When a pair made of hafnium substituting for aluminum and hafnium substituting for aluminum in wurtzite aluminium nitride (charge -2, atom: N with 2 Al at 1.76 to 1.83 Å and 2 Hf at 2.10 Å, 2.1 Å from the defect) is calculated with r2SCAN meta-GGA, the net Bader charge on N in the ground state is -2.14 e and the change in N Bader charge relative to the perfect crystal is 0.26 e.
When a surface N atom (bonded to 2 H and Ga, and to Hf of the adsorbate; donating an H bond to N; 0.1 Å above the adsorbate-free surface's top heavy atom) beside the adsorbed product of the step N-H* + Hf(NMe2)4 → N-Hf(NMe2)3* + HNMe2 on GaN(10-10) with one NH2 adsorbed at each top-layer Ga site and one H at each top-layer N site (coverage 1.01 per nm²) is calculated with r2SCAN on r2SCAN+rVV10 geometries (remark: the product may have lower forms), the N Bader charge (ground state) is -1.40 e and the final-state partial charge on N from Bader analysis, including the charge of the core hole is -1.35 e.
When an N atom (bonded to H, N and C) of intact adsorbed benzotriazole on clean m-ZrO2(-111) (coverage 0.75 per nm²) is calculated with r2SCAN on r2SCAN+rVV10 geometries, the N Bader charge (ground state) is -0.82 e, the final-state partial charge on N from Bader analysis, including the charge of the core hole is -0.94 e and the Bader electron gain ΔN of the adsorbate in response to core ionization (overestimates the transferred charge) is 0.16.
We ran r2SCAN meta-GGA on a pair made of carbon substituting for silicon and hafnium substituting for silicon in β-trisilicon tetranitride (charge 0) and found that its Bader atomic charge at a single N site (distance to defect centre: 3.2 Å) is -2.16 e, its Bader atomic charge at a single N site (distance to defect centre: 3.4 Å) is -2.32 e, its Bader atomic charge at a single Si site (distance to defect centre: 3.5 Å) is 3.09 e and its q_Bader(Si) averaged over 2 atoms 4.1 Å from the defect center is 3.08 e.
When an N atom (bonded to 2 C and Zr, and to Ti of the surface; one of 3 alike) of intact adsorbed ZrCp(NMe2)3 on pristine C54 TiSi2(001) (coverage 0.64 per nm²) is calculated with r2SCAN on r2SCAN+rVV10 geometries (remark: the thin slab distorts; the surface is metastable, as it has a lower form; at best metastable, as a reacted form is lower), the N Bader charge (ground state) is -1.28 e, the final-state partial charge on N from Bader analysis, including the charge of the core hole is -1.21 e and the Bader electron gain ΔN of the adsorbate in response to core ionization (overestimates the transferred charge) is 0.58.
We ran r2SCAN on r2SCAN+rVV10 geometries on an N atom (in C6H18N3Sn; bonded to 2 C and Sn; one of 2 alike) of reacted Sn(NMe2)4 (split into C6H18N3Sn (on Cu) and C2H6N (on Cu)) on bare Cu(100) (coverage 0.99 per nm²) (remark: other products may be lower) and found that its N Bader charge (ground state) is -1.28 e, its final-state partial charge on N from Bader analysis, including the charge of the core hole is -1.19 e, its Bader electron gain ΔN of the adsorbate in response to core ionization (overestimates the transferred charge) is 0.68 and its spread of initial-state N 1s binding-energy shifts over like sites (maximum minus minimum) is 0.33 eV.
When an N atom (in C12H31MoN4; bonded to C and Mo; one of 2 alike) of reacted Mo(NtBu)2(NMe2)2 (turned into C12H31MoN4 (with H from the slab, on O)) on (OH + H)/Si(100)-(2×1) (one pair per dimer, all OH on one side of the row) (coverage 0.42 per nm²) is calculated with r2SCAN on r2SCAN+rVV10 geometries (remark: the surface is metastable, as it has a lower form; other products may be lower), the N Bader charge (ground state) is -1.12 e and the spread of initial-state N 1s binding-energy shifts over like sites (maximum minus minimum) is 0.18 eV.
When an N atom (in C4H12NSi; bonded to 2 C and Si, and to Hf of the surface) of the adsorbed product of the step O-H* + SiH2(NEt2)2 → O-SiH2(NEt2)* + HNEt2 on hydroxylated monoclinic HfO2(-111), with 2.3 terminal OH, 2.3 bridging OH and 2.3 H2O per nm² (coverage 0.76 per nm²) is calculated with r2SCAN on r2SCAN+rVV10 geometries (remark: the product may have lower forms), the N Bader charge (ground state) is -1.49 e, the final-state partial charge on N from Bader analysis, including the charge of the core hole is -1.31 e and the Bader electron gain ΔN of the adsorbate in response to core ionization (overestimates the transferred charge) is 0.17.
We ran r2SCAN meta-GGA on an N atom (bonded to 6 Ti at 2.13 to 2.17 Å; 3.0 Å from the defect's centre; 3.5 Å into the electrode from the electrode's outer plane that the polarization points towards) at O on N's site (3.5 Å into the electrode from the electrode's outer plane that the polarization points towards) in a stack of Hf0.5Zr0.5O2 (orthorhombic) between TiN(111) contacts (remark: one small model of the interface; the stack's own moments are left out) and found that its N Bader charge (ground state) is -1.82 e.
We ran r2SCAN meta-GGA on a pair made of nitrogen substituting for oxygen and silicon substituting for lanthanum in A-lanthanum(III) oxide (charge -2, on the O site with 6 La at 2.73 Å, atom: N with 1 Si at 1.81 Å and 5 La at 2.55 to 2.90 Å, part of the defect) and found that its net Bader charge on N in the ground state is -2.01 e.
When an N atom (bonded to 5 Ti at 2.03 to 2.20 Å; 2.9 Å from the defect's centre; in the electrode's outer plane) at O on N's site (in the electrode's outer plane) in a stack of ZrO2 (monoclinic, (010) orientation) between TiN(001) electrode layers is calculated with r2SCAN meta-GGA (remark: one small model of the interface; the stack has a lower, rebuilt form; the stack's own moments are left out), the N Bader charge (ground state) is -1.70 e.
We ran r2SCAN on r2SCAN+rVV10 geometries on an N atom (bonded to 2 C and Hf, and to Ga of the surface) of intact adsorbed Hf(NEtMe)4 on amorphous InGaZnO4 with 6.9 OH per nm² (coverage 0.43 per nm²) (remark: one small patch, and a learned potential made the glass; the surface is metastable, as it has a lower form; at best metastable, as a reacted form is lower) and found that its N Bader charge (ground state) is -1.28 e, its final-state partial charge on N from Bader analysis, including the charge of the core hole is -1.20 e and its Bader electron gain ΔN of the adsorbate in response to core ionization (overestimates the transferred charge) is 0.23.
When an N atom (in C2H6N; bonded to 2 C, and to Ge of the surface) of reacted Sn(NMe2)4 (split into C6H18N3Sn (on Ge) and C2H6N (on Ge)) on p(2×2) asymmetric-dimer reconstruction of clean Ge(100) (coverage 0.78 per nm²) is calculated with r2SCAN on r2SCAN+rVV10 geometries (remark: other products may be lower), the N Bader charge (ground state) is -1.28 e, the final-state partial charge on N from Bader analysis, including the charge of the core hole is -1.20 e and the Bader electron gain ΔN of the adsorbate in response to core ionization (overestimates the transferred charge) is 0.34.
We ran r2SCAN on r2SCAN+rVV10 geometries on a surface N atom (bonded to 4 Ta, and to Si of the adsorbate; 0.2 Å above the adsorbate-free surface's top heavy atom) beside intact adsorbed trisilylamine on uncovered, distorted (100) face of TaN in its cubic phase (coverage 0.65 per nm²) (remark: the thin slab distorts; the surface is metastable, as it has a lower form; at best metastable, as a reacted form is lower; a bond of the surface opens) and found that its N Bader charge (ground state) is -1.85 e and its final-state partial charge on N from Bader analysis, including the charge of the core hole is -1.54 e.
We ran r2SCAN on r2SCAN+rVV10 geometries on an N atom (in C8H24N4Ta; bonded to 2 C and Ta; one of 2 alike) of the adsorbed product of the step Ta(NMe2)5 → Ta(NMe2)4* + NMe2* on clean Ir(111) surface (coverage 0.98 per nm²) (remark: the product may have lower forms; a charge-transfer final state, so the main line may lie higher) and found that its final-state partial charge on N from Bader analysis, including the charge of the core hole is -1.18 e and its Bader electron gain ΔN of the adsorbate in response to core ionization (overestimates the transferred charge) is 0.83.
We ran r2SCAN on r2SCAN+rVV10 geometries on an N atom (bonded to 2 C and Hf, and to Al of the surface) of intact adsorbed HfCp(NMe2)3 on clean Al(111) surface (coverage 0.91 per nm²) (remark: the hole is probably overscreened in this small cell) and found that its final-state partial charge on N from Bader analysis, including the charge of the core hole is -1.29 e and its Bader electron gain ΔN of the adsorbate in response to core ionization (overestimates the transferred charge) is 0.42.
We ran r2SCAN meta-GGA on carbon substituting for boron in hexagonal boron nitride (at the measured lattice, charge -1) and found that its q_Bader(N) averaged over 3 atoms 1.5 Å from the defect center is -1.91 e, its q_Bader(B) averaged over 6 atoms 2.5 Å from the defect center is 2.20 e, its q_Bader(N) averaged over 3 atoms 2.9 Å from the defect center is -2.23 e, its Bader atomic charge at a single N site (distance to defect centre: 3.1 Å) is -2.22 e and its q_Bader(B) averaged over 2 atoms 3.3 Å from the defect center is 2.22 e.
When an N atom (bonded to 2 C and Si, and to Zn of the surface) of intact adsorbed SiMe3(NMe2) on bare zinc-blende ZnS(110) (coverage 0.82 per nm²) is calculated with r2SCAN on r2SCAN+rVV10 geometries, the N Bader charge (ground state) is -1.45 e, the final-state partial charge on N from Bader analysis, including the charge of the core hole is -1.30 e and the Bader electron gain ΔN of the adsorbate in response to core ionization (overestimates the transferred charge) is 0.19.
We ran r2SCAN meta-GGA on one nitrogen atom introduced into the amorphous Ta50N32O18 structure (in one cell, at the most stable site, with nearby atoms Ta 2.12, Ta 2.16, Ta 2.17, Ta 2.23, Ta 2.35 Å away) (remark: a most stable site has a host atom moved to another place, and a lower one may have been missed; a learned potential made the glass) and found that its partial charge on nitrogen from Bader analysis is -1.70 e, its approximate partial volume of N is 5.6 Å³ and its greatest distance moved by a host atom (one of the nitrogen atoms) is 1.89 Å.
When an N atom (bonded to 2 C and Hf, and to Ga of the surface) of intact adsorbed HfCp(NMe2)3 on clean GaAs(110) slab (coverage 0.74 per nm²) is calculated with r2SCAN on r2SCAN+rVV10 geometries, the N Bader charge (ground state) is -1.28 e, the final-state partial charge on N from Bader analysis, including the charge of the core hole is -1.21 e and the Bader electron gain ΔN of the adsorbate in response to core ionization (overestimates the transferred charge) is 0.27.
When an added N atom (bonded to 3 Al at 1.81 to 1.90 Å and 1 Ti at 2.06 Å; 2.1 Å into the amorphous Al2O3 from the electrode's outer plane) at N on O's site (2.1 Å into the amorphous Al2O3 from the electrode's outer plane) in a stack of non-crystalline Al2O3 confined between the (001) faces of two TiN electrodes is calculated with r2SCAN meta-GGA (remark: one small model of the interface; the stack has a lower, rebuilt form), the N Bader charge (ground state) is -2.27 e and the on-site electron population difference, core-hole state minus ground state, in bands within ~1 eV of EF is -0.01.
When an N atom (bonded to 1 H at 1.02 Å and 5 Ti at 2.13 to 2.29 Å; bonded to the added H; in the electrode's outer plane against the amorphous HfO2) at interstitial H (1.0 Å outside the electrode's outer plane against the amorphous HfO2) in a stack of amorphous HfO2 and amorphous SiO2 between TiN(001) electrodes with 1.7 more O per nm² is calculated with r2SCAN meta-GGA (remark: one small model of the interface; the stack has a lower, rebuilt form), the N Bader charge (ground state) is -1.69 e.
We ran r2SCAN meta-GGA on N on O's site next to a vacancy of La in rhombohedral LaAlO3 (R-3c) (charge +2, atom: N with 2 O at 1.29 to 1.30 Å and 1 La at 2.93 Å, part of the defect) and found that its net Bader charge on N in the ground state is 0.64 e.
We ran r2SCAN on r2SCAN+rVV10 geometries on an N atom (in C6H18N3Zr; bonded to 2 C and Zr; one of 2 alike) of the adsorbed product of the step O-Zr(NEtMe)3* + NH3 → O-Zr(NH2)(NEtMe)2* + HNEtMe (earlier: Zr(NEtMe)4 binds at O-H and loses NEtMe as HNEtMe) on α-cristobalite SiO2(101) surface with 4.9 single silanol groups per nm² (coverage 0.61 per nm²) (remark: the product may have lower forms) and found that its N Bader charge (ground state) is -1.29 e, its final-state partial charge on N from Bader analysis, including the charge of the core hole is -1.21 e, its Bader electron gain ΔN of the adsorbate in response to core ionization (overestimates the transferred charge) is 0.12 and its spread of initial-state N 1s binding-energy shifts over like sites (maximum minus minimum) is 0.08 eV.